DFT results

1. CdHg3Zn2Se6 (P3m1): Stillinger-Weber (force field) bulk modulus 57 GPa